rhombohedral CdZnTe2 [R3m] by bond-order (force field) (remark: without LO-TO splitting) => top optical phonon 226 cm⁻¹
Ti2CN [P4/mmm] by r2SCAN (remark: without LO-TO splitting) => top optical phonon 609 cm⁻¹
monoclinic Hf2Zr5N7 [C2/m] by PET-OMat-S (machine-learned potential) (remark: without LO-TO splitting) => top optical phonon 504 cm⁻¹
trigonal Hf2SSe3 [P3m1], (0001) in-plane biaxial strain of +2% by PBE+D3(BJ) (remark: without LO-TO splitting) => top optical phonon 290 cm⁻¹